| Formula | Symmetry | Case | Method | Remark | Result | experiment |
|---|---|---|---|---|---|---|
| UCo2Ge2 | I4/mmm | +2.4% biaxial strain in the (001) plane, other dimensions held | OFR2 | doubtful: the run may have ended in a false, metastable or unconverged electronic or spin state | DOS near EF (about ±0.2 eV) 0.799 states/eV per atom; spin polarisation near the Fermi level 16.60 %; maximum site-projected spin moment 2.096 μ_B | - |
| Ba4Mg3Zn | P4/mmm, #123 | - | r²SCAN | - | DOS near EF (about ±0.2 eV) 0.812 states/eV per atom; Hill shear modulus 11.77 GPa; Young's modulus (Voigt–Reuss–Hill average) 28.94 GPa; C11 27.62 GPa; C12 11.11 GPa; C13 14.37 GPa | - |
| Co2NiW | P4/mmm, #123 | uniaxial strain ε = +2.4% along [001] | r2SCAN+rVV10 | doubtful: the average over energy may be far from the value at the Fermi level itself, and can even change the other way | DOS near EF (about ±0.2 eV) 0.535 states/eV per atom | - |
| GeLa3N | Pm-3m, #221 | - | GGA-PBEsol | - | DOS near EF (about ±0.2 eV) 0.620 states/eV per atom | - |
| B3W2 | Imm2, #44 | - | vdW-DF-C09 | - | DOS near EF (about ±0.2 eV) 0.265 states/eV per atom | - |
| AuRuSr2Zn6 | C2/m, #12 | - | BEEF-vdW | - | DOS near EF (about ±0.2 eV) 0.410 states/eV per atom | - |
| Au4In2PSb | I4/mmm, #139 | - | r²SCAN | doubtful | DOS near EF (about ±0.2 eV) 0.437 states/eV per atom | - |
| V2Cu | Fmmm | +0.8% biaxial strain in the (001) plane | WC | - | DOS near EF (about ±0.2 eV) 0.823 states/eV per atom; Fermi-surface average of vF 3.324 10⁵ m/s; strain energy per atom 1.628 meV atom⁻¹; average in-plane normal stress (+ tensile, − compressive) 2.245 GPa | - |
| Au2AgSb | P4/mmm | - | r²SCAN | - | DOS near EF (about ±0.2 eV) 0.377 states/eV per atom | - |
| NbS | P-6m2, #187 | biaxial ε∥ = +1.5%, (0001) plane | GGA-PBEsol | - | DOS near EF (about ±0.2 eV) 0.617 states/eV per atom; Fermi-surface average of vF 5.608 10⁵ m/s; strain energy per atom 6.742 meV atom⁻¹; average in-plane normal stress (+ tensile, − compressive) 4.599 GPa | - |
| B2 MnPd | - | ε_biax = -3% in the (111) plane, all other strains zero | r2SCAN+SOC | not the ground state | DOS near EF (about ±0.2 eV) 0.490 states/eV per atom; maximum site-projected spin moment 4.040 μ_B; highest atom-resolved orbital moment mL in absolute value 0.025 μ_B | unstrained MnPd (CuAuI type, P4/mmm): ordered moment = 4.4 μB (for Mn, 298 K, neutron diffraction) |
| CrN5W3Zr | R3m, #160 | - | GGA-PBEsol | doubtful: the cell's symmetry or starting geometry may have kept it from a lower structure | DOS near EF (about ±0.2 eV) 0.516 states/eV per atom; spin polarisation near the Fermi level 7.11 %; maximum site-projected spin moment 2.445 μ_B | - |
| C2Ge5SiSn2 | Cm, #8 | - | GGA-PBEsol | - | DOS near EF (about ±0.2 eV) 0.099 states/eV per atom | - |
| S2Sc3Si | Immm, #71 | - | GGA-PBEsol | - | DOS near EF (about ±0.2 eV) 0.312 states/eV per atom | - |
| Ga3Ti | Pm-3m, #221 | - | HSE03 | - | DOS near EF (about ±0.2 eV) 0.514 states/eV per atom; Fermi-surface average of vF 5.908 10⁵ m/s | - |
| FeGe2MnZr | I-4m2, #119 | at a pressure of 6 GPa | r²SCAN | - | DOS near EF (about ±0.2 eV) 0.491 states/eV per atom; spin polarisation near the Fermi level 42.38 %; maximum site-projected spin moment 2.801 μ_B | - |